DFT results

| compound | symmetry | theory | remark | mean atomic volume [Å3/atom] |
|---|---|---|---|---|
| RbGaF3 | P-1 | MS0 | - | 19.2 |
| germanium carbide | P2/m | PET-OMat-S (machine-learned potential) | - | 16.7 |
| CsRb3OBr2 | Immm | DFT (PBEsol) | - | 37.8 |
| Ta3NbC | C2/m | DFT (r2SCAN) | - | 15.6 |
| Ru6Co6CuNi3 | Fmm2 | DFT (PBEsol) | - | 11.6 |
| ordered Sn0.5Ge0.5O2 | C2/m | DFT (PBEsol) | - | 13.3 |
| Sc2SiSe | Cmcm | DFT (r2SCAN) | - | 19.2 |
| Mg4Te3S | Cm | LAK | - | 31.3 |
| Ta2MoWSe8 | Pm | r²SCAN+D3(BJ) | - | 21.2 |
| ZnSb2 | P21/c | DFT (r2SCAN) | - | 31.0 |
| Zr2V3Ir | R-3m | PET-MAD-S 1.6 (machine-learned potential) | - | 16.7 |
| TaTi2O6 | P42/mnm | SevenNet-l3i5 (machine-learned potential) | - | 11.2 |
| Zr2Sn | I4/mcm | DFT (PBEsol) | - | 22.2 |
| Ag2Cr2SiS6 | C2/m | DFT (r2SCAN) | not the ground state | 20.2 |
| Hf2FeCo6 | C2/m | DFT (r2SCAN) | - | 12.9 |
| Hg3ZnSeTe3 | Pmm2 | hybrid DFT (HSE06) | - | 32.1 |